DFT results

Fe3GaSn2 (P6/mmm, hexagonal), neutral tin on the gallium site, 36-atom simulation cell | DFT-LDA (remark: doubtful) | net spin magnetization integrated over the cell 0.117 Bohr magnetons | largest on-site spin moment 1.866 Bohr magnetons
CMn3Si (I4/mcm, tetragonal) | GGA-PBEsol (remark: doubtful) | volume 10.2 A^3/atom
HfTeSe4 (P2/m), sheet, 2 layers | r²SCAN+D3(BJ) | electron effective mass 0.19 m_0
Ge6Hf4Ru7 (Im-3m, cubic), hafnium-site niobium, 1 out of 8 | r²SCAN | electronic DOS in a window of about ±0.4 eV centered on the Fermi energy 0.494 states/eV per atom
(001)-oriented Mo2Si6W surface (Fmmm, orthorhombic), slab thickness = 13.6 Å | DFT-LDA | calculated E_g 0.00 eV
Nb2S7TeW2 (P3m1, trigonal) | HSE06+D3(BJ) | bulk modulus K 70 GPa
Ti2C (R-3m), P substituting for C, 1 in 12 | r²SCAN | cell parameter a 3.112 Å | lattice parameter c 14.48 Å | mean distance between the dopant and its 6 nearest neighbours 2.323 Å | change in average atomic volume 2.232 %
Cd3S3TeZn (Pm, monoclinic) | GGA-PBEsol | electron effective mass 0.11 m_0
S2Se2TaW (R3m, rhombohedral), selenium-site bromine (next to 3 W), 1 out of 8 | optB88-vdW (remark: doubtful: the average over energy may be far from the value at the Fermi level itself, and can even change the other way) | electronic DOS in a window of about ±0.4 eV centered on the Fermi energy 0.401 states/eV per atom
Li2YLuS4 (I-4m2) | DFT-LDA | E_form -1.99 eV per atom
Ir8Ni (Immm, orthorhombic) | GFN1-xTB (tight binding) | volume 15.1 A^3/atom
C6Nb2Ta3Ti (P-1, triclinic) | OFR2 | electronic DOS in a window of about ±0.4 eV centered on the Fermi energy 0.341 states/eV per atom
Cu2GeHgS2Te2 (Fmm2, orthorhombic), copper-site zinc, 1 out of 8 | r²SCAN | cell parameter a 8.465 Å | cell length b 8.314 Å | lattice parameter c 11.13 Å | mean distance between the dopant and its 4 nearest neighbours 2.519 Å | change in average atomic volume 1.323 %
Pb6S5Te (P2/m, monoclinic) | GGA-PBEsol | volume 26.9 A^3/atom
(11-20)-oriented GaNNb2 surface (P6_3/mmc, hexagonal), slab thickness = 7.8 Å | GGA-PBEsol | WF 3.75 eV
(100)-oriented CuGe2IrLa surface (I-4m2, tetragonal), slab thickness = 6.3 Å | rev-vdW-DF2 (remark: doubtful: it includes the strain energy of another functional's geometry) | surface energy 1.34 J/m^2
AuIn2Pd (P-3m1, trigonal) | GGA-PBEsol | C13 78.35 GPa | C33 194.3 GPa | C44 38.18 GPa | polycrystalline Poisson's ratio ν (Hill average) 0.426
(010)-oriented CuV5 surface (Cmmm, orthorhombic), slab thickness = 18.0 Å | DFT-LDA | electronic DOS in a window of about ±0.2 eV centered on the Fermi energy 1.437 states/eV per atom
Fe3Ga3HfRh3Ti2 (Imm2, orthorhombic) | HSE | E_form -0.57 eV per atom
Ba9Ge4O (C2/m, monoclinic), neutral germanium vacancy, 28-atom simulation cell, with respect to the elemental phases | r²SCAN+D3(BJ)-ATM | formation energy 2.50 eV
Au2IrSc (P4/mmm, tetragonal), scandium-site hafnium, 1 out of 8 | r²SCAN+SOC (remark: doubtful: it includes the strain energy of another functional's geometry) | substitutional energy 0.45 eV
(11-20)-oriented C3Si5 surface (P3m1, trigonal), slab thickness = 7.9 Å | MACE-MPA-0 (machine-learned potential) | surface energy 1.61 J/m^2
pyrite-type GeN2 (Pa-3) | N12 | volume 8.4 A^3/atom
(010)-oriented Ge2SeSnTe2 surface (Cm, monoclinic), slab thickness = 6.3 Å | HSE03 | ionization potential 4.72 eV